Calculated properties

Au5Ag7 (space group Pmm2), neutral Au interstitial, 36-atom cell, Ag-rich; DFT (LDA) (remark: doubtful: it includes the strain energy of another functional's geometry); defect formation enthalpy ΔHf: 2.46 eV
Hf4GaN2 (space group P21/m), neutral N-on-Ga antisite, 28-atom cell, from the pure elements; DFT-HSE06 (remark: doubtful: it includes the strain energy of another functional's geometry); defect formation enthalpy ΔHf: -1.02 eV
trigonal Al3Ga2RuSc3 (space group P31m, no. 157), neutral H(i) defect, 27 atoms per supercell, pure elements as reference; DFT-r2SCAN (remark: doubtful: a label or description may not fit the structure that was computed); defect formation enthalpy ΔHf: -0.31 eV
cubic InAuNiRh (space group F-43m, no. 216), neutral Au(Ni) defect, 32 atoms per supercell, pure elements as reference; DFT-HSE06 (remark: doubtful: it includes the strain energy of another functional's geometry); defect formation enthalpy ΔHf: 0.10 eV
rhombohedral SnGe12Si (space group R3m, no. 160), neutral V(Ge) defect (site 7 of 12), 42 atoms per supercell, pure elements as reference; DFT-r2SCAN (remark: doubtful); defect formation enthalpy ΔHf: 2.76 eV
cubic RhKCs2Cl6 (space group Fm-3m, no. 225), neutral Cs(K) defect, 40 atoms per supercell, pure elements as reference; DFT-HSE06 (remark: doubtful: it includes the strain energy of another functional's geometry); defect formation enthalpy ΔHf: 0.58 eV
orthorhombic Ni3PdB2 (space group Fmm2, no. 42), neutral V(Pd) defect, 36 atoms per supercell, pure elements as reference; r2SCAN-L (remark: doubtful: it includes the strain energy of another functional's geometry); defect formation enthalpy ΔHf: 0.52 eV
tetragonal CuLa3N3 (space group P4/mmm, no. 123), neutral V(N) defect (next to 1 Cu), 28 atoms per supercell, pure elements as reference; DFT (LDA) (remark: doubtful: it includes the strain energy of another functional's geometry); defect formation enthalpy ΔHf: 3.29 eV
cubic Rh6IrSc (space group Fm-3m, no. 225), neutral Ir(Rh) defect, 32 atoms per supercell, pure elements as reference; DFT (LDA) (remark: doubtful: it includes the strain energy of another functional's geometry); defect formation enthalpy ΔHf: -0.05 eV
triclinic SnGe13 (space group P1, no. 1), neutral V(Ge) defect (site 2 of 13), Sn-rich case, periodic cell with 28 atoms; DFT-PBEsol; defect formation enthalpy ΔHf: 2.30 eV
monoclinic FeY2C2 (space group C2/m, no. 12), neutral V(Y) defect (5-fold site), 30 atoms per supercell, pure elements as reference; PET-OMat-S (machine-learned potential); defect formation enthalpy ΔHf: 4.10 eV
tetragonal NiRu2B2 (space group P4/mbm, no. 127), neutral V(B) defect, 40 atoms per supercell, pure elements as reference; DFT-HSE06 (remark: doubtful: it includes the strain energy of another functional's geometry); defect formation enthalpy ΔHf: 0.85 eV